DFT results

methylated amorphous SiO2 with 2.8 Si-CH3/nm² and 1.4 OH/nm² (model of SiOCH), reaction O-H* + Ru(EtCp)(dmpd) → O-Ru(EtCp)* + Hdmpd (Ru(EtCp)(dmpd) = (2,4-dimethylpentadienyl)(ethylcyclopentadienyl)ruthenium) at a full inhibitor layer of (dimethylamino)trimethylsilane (bound by SiMe3(NMe2) + H* → SiC3H9* + C2H7N; 0.7 per nm²), A = 1.45 nm² per cell / ωB97M-V//r2SCAN+rVV10 (remark: not checked against measurements; one patch of a glass that a learned potential made; the slab may have a lower form) / reaction energy from the separated reactants to the adsorbed products: 0.05 eV / ΔE_r for non-interacting reactants going to non-interacting products: 1.60 eV
antipolar Pbca HfO2 co-doped with 6.25% La and 6.25% Gd on the cation sublattice and charge-compensated by 3.12% vacancies on the O sublattice, cell and ions relaxed to zero stress, single Hf28La2Gd2O62 SQS cell / r2SCAN+rVV10 (remark: not checked against measurements) / energy relative to the polar o-phase (Pca2_1): -5.0 meV per formula unit
reaction Ru(tmm)(CO)2* → Ru(CO)2* + tmm* on Ru/Si-terminated CsCl-type RuSi(110), tmm: trimethylenemethane / r2SCAN+rVV10//rev-vdW-DF2 (remark: this method puts whole depositions too far uphill) / energy change of the surface reaction, each species adsorbed on its own: 0.14 eV
gas-phase dissociation ZnEt(OEt) → Zn(OEt) + C2H5 / B2GP-PLYP-D3(BJ)//ωB97X-D3(BJ) (remark: not checked against measurements) / bond dissociation energy at 0 K: 2.90 eV
pseudomorphic Pd film on the bare W-terminated WC(0001) surface / PBEsol (remark: the same calculation in r2SCAN+rVV10 missed its lab check on wetting) / wetting energy per atom for monolayer 1 (relative to unstrained bulk metal, negative if wetting is favorable): -0.92 eV / energy change per atom on transferring metal from its unstrained bulk to monolayer 2: -0.05 eV / energy change per atom on transferring metal from its unstrained bulk to monolayer 3: 0.22 eV / first-monolayer wetting energy per unit area relative to the bulk metal (negative = wetting): -2.01 J/m2 / E_b(1 ML) = (E_slab + N E_atom − E_ML/slab)/N: 5.36 eV
interstitial H in a stack of orthorhombic Hf0.5Zr0.5O2 between W(001) electrodes with 6.0 more O per nm², 8.5 Å from the electrode's outer plane at interface 2, in the orthorhombic Hf0.5Zr0.5O2, 7.5×10¹³ per cm² / LAK (remark: one site in one model) / charge state at the electrode Fermi level: 1 e / defect-induced gain in Bader electrons of the electrode: 0.39 / QTAIM atomic charge of H: 0.56 e
P42/nmc tetragonal HfO2, Al on 12.5% of cation sites, compensating O vacancies on 3.12% of O sites, coherent with the (001) plane of the polar phase at +2% biaxial strain, in its own most stable orientation, one SQS supercell (Hf28Al4O62) / PBEsol (remark: the same calculation in r2SCAN+rVV10 missed its lab check; the tetragonal cell is distorted, and is tetragonal only on average) / direction-averaged clamped-strain static permittivity: 27.6 / static κ normal to the film at fixed strain, in-plane fourfold axis: 29.0 / smallest principal component of the clamped static dielectric tensor: 19.4 / intermediate principal static dielectric constant at constant strain: 27.3 / greatest principal value of the static relative permittivity tensor at zero strain change: 36.2
zinc-blende GaAs (F-43m), vacancy of As next to a vacancy of Ga, charge -1, spin 1/2, about Cs symmetry, nucleus: Ga with 4 As at 2.45 to 2.47 Å, 4.07 Å from the atom with the most spin / HSE06 (remark: this charge is never the stable one; the isotropic part lacks core polarization) / gallium-69 hyperfine parameter along the principal axis of weakest coupling: 79.9 MHz / gallium-69 hyperfine parameter along the principal axis of second-strongest coupling: 81.6 MHz / largest-magnitude principal value of the ⁶⁹Ga hyperfine tensor: 97.2 MHz
Mo(CO)6 on the Si-terminated tetragonal MoSi2(112) surface at an initial Cl coverage of 2.4 atoms/nm², in-plane cell area 1.65 nm² / optB88-vdW//rev-vdW-DF2 (remark: the same calculation in rev-vdW-DF2 missed its lab check on clean surfaces) / adsorption energy ΔE_ads (exothermic negative): -0.71 eV
an isolated pair of neutral S and Cd atoms, lowest electronic state found, spin-unrestricted / scalar-relativistic Hartree-Fock (remark: unlike r2SCAN's) / excess of α over β electrons at an interatomic distance of 2 Å: 2 / excess of α over β electrons at an interatomic distance of 2.2 Å: 2
amorphous In-Ga-O with In:Ga = 1:2, O atom (bonded to 1 In and 2 Ga; 3.11 Å from the defect) at an O vacancy holding two H (charge +2; as one H on metal and a hydroxyl; the missing O was bonded to 1 In and 2 Ga; nearest metals Ga at 1.8 Å, In at 2.1 Å, Ga at 2.2 Å, In at 3.3 Å and Ga at 3.6 Å) / LAK on r2SCAN geometries (remark: such values missed their lab check; a learned potential made the glass; the structure isn't a minimum in HSE06) / ¹⁷O C_Q: 5.65 MHz
3R-MoS2, B_i, optimal growth conditions for doping, B at -0.2 eV on a chemical-potential scale where the pure element is 0 / r2SCAN+rVV10 with HSE06 band edges (remark: a lower state may be missing; not checked against measurements) / formation energy at the VBM for charge state +2: 2.94 eV / formation energy at the VBM for charge state +1: 2.94 eV / formation energy at the VBM for charge state 0: 3.65 eV / formation energy at the VBM for charge state -1: 4.35 eV / defect formation enthalpy with the Fermi energy at midgap: 3.64 eV
a-Al2O3 (7.2 OH/nm²), reaction O-H* + Ru(EtCp)2 → O-Ru(EtCp)* + EtCpH (Ru(EtCp)2 = bis(ethylcyclopentadienyl)ruthenium) at a full inhibitor layer of aniline (bound by aniline + OH* → C6H6N* + H2O; 4.5 per nm²), less one molecule per cell,, A = 1.11 nm² per cell / optB88-vdW//r2SCAN+rVV10 (remark: not checked against measurements; a surface atom is drawn up, over an unknown barrier; from a constrained structure, not a true saddle; one patch of a glass that a learned potential made; the slab has a lower form) / energy of the transition state with respect to the separated reactants: 3.47 eV / shift of the transition-state energy by the inhibitor, inhibited less uninhibited surface, each at its best site: 2.93 eV
amorphous InGaZnO4, O atom (bonded to 2 In and 1 Zn; 3.64 Å from the defect) at an O vacancy holding one H (charge +1; as H on metal; the missing O was bonded to 3 In and 1 Ga; nearest metals In at 1.9 Å, In at 2.1 Å, Ga at 2.4 Å, In at 2.4 Å and Ga at 3.3 Å) / LAK on r2SCAN geometries (remark: such values missed their lab check; a learned potential made the glass; includes a lasting rearrangement of the glass) / ¹⁷O C_Q: 4.37 MHz
diffusion of the Cu self-interstitial along the metastable form of the Σ5 (310)[001] symmetric tilt grain boundary in θ-CuAl2 / PBEsol (remark: not checked against measurements; metastable, as the host can rebuild around the defect) / E_seg relative to the same defect in bulk CuAl2 (negative = bound): -1.20 eV
charge-compensated Ga/Sc co-doped polar orthorhombic Hf0.5Zr0.5O2 (Pca2_1) with Ga on 6.25% and Sc on 6.25% of cation sites and vacancies on 3.12% of O sites, cell and ions relaxed to zero stress, single Hf14Zr14Ga2Sc2O62 SQS cell / r2SCAN+rVV10 (remark: not checked against measurements; a more distorted form of the stress-free polar phase is lower) / bulk modulus (Voigt–Reuss–Hill average): 192 GPa / Hill-averaged shear modulus: 90 GPa
bixbyite In2O3 (Ia-3), La_In, C2 In site, q = 0, 1×10²⁰ defects/cm³, at 300 K within the relaxation time approximation / HSE06 (partly with r2SCAN force constants) + T-matrix and Boltzmann transport (remark: the same calculation in r2SCAN missed its lab check) / frequency at which the cumulative κ_L reaches 50% of its total: 1.4 THz / phonon mean-free-path threshold below which 50% of heat conduction occurs: 110 nm
gas-phase dissociative electron attachment e⁻ + GeF4(PMe3) → GeF3(PMe3)⁻ (as loosely held pieces) + F / PBE0-D3(BJ)//ωB97X-D3(BJ) (remark: not checked against measurements) / minimum energy thermochemically required for the reaction at 0 K: 1.96 eV
gas-phase reaction BHMe2 → BHMe + Me / ωB97M(2)//PBE0-D3(BJ) (remark: not checked against measurements) / bond dissociation energy at 298 K (as an enthalpy): 442.0 kJ mol⁻¹
the reaction SiH3SiH2SiH2* → SiH2SiH2* + SiH3* on Si-terminated C54-TiSi2(111) / rev-vdW-DF2 / TS bond distance of the cleaving Si–Si bond: 2.59 Å / imaginary frequency of the transition state (magnitude, rigid slab): 95 1/cm / net Bader charge of the adsorbate at the transition state: -0.71 e / change in forward activation energy on including zero-point energy: 0.00 eV
W (Im-3m), P_W / r2SCAN / point-defect relaxation volume from a 216-site supercell calculation: -3.8 Å³ / nearest defect atom–W distance: 2.73 Å / QTAIM charge of the P defect atom: -0.93 e
gas-phase ion-pair formation e⁻ + StBu → (CH3)2CS⁺ + CH3⁻ + e⁻, parent molecule: tert-butanethiyl radical / ωB97M-V//ωB97X-D3(BJ) (remark: not checked against measurements) / minimum energy thermochemically required for the reaction at 0 K: 9.77 eV
a-Si3N4 surface model with 4.3 NH2 sites and 4.3 NH sites per nm², etch step (*N)3Si(NH2) + HF(g) → (*N)3SiF + NH3(g) (HF replacing NH2), four-coordinate Si site, Si-N = 1.72/1.75/1.77/1.77 Å in the initial state, 1.72 Å bond dissociates, 1.16 nm² periodic cell / transition-state theory on rev-vdW-DF2//r2SCAN+rVV10 (remark: r2SCAN+rVV10 missed its lab check on barriers; its edge-sharing tetrahedra may be unusually reactive; one patch of a glass that a learned potential made; one site of one small amorphous model; the surface is metastable, as it has a lower form) / log₁₀ of the barrier-crossing rate (s⁻¹ per free site) from the gas phase at 250 °C and 1 Torr: 1.0 / log₁₀ of the barrier-crossing rate (s⁻¹ per free site) from the gas phase at 600 °C and 1 Torr: 1.4 / log base 10 of the per-second reaction rate constant of the adsorbed species at 25 °C: -5.2 / log base 10 of the per-second reaction rate constant of the adsorbed species at 250 °C: 2.3 / log base 10 of the per-second reaction rate constant of the adsorbed species at 600 °C: 6.2
c-CCHCHCHCH/Cu(111) / RPBE//rev-vdW-DF2 (remark: the same calculation in rev-vdW-DF2 missed its lab check) / formation energy relative to CH4(g) and H2(g): 8.24 eV